Computed values

Crystal & Space group & Method & Energy required to release solid K2O [eV per formula unit] \\
\hline
KGdO2 & R-3m & r²SCAN & 1.23 \\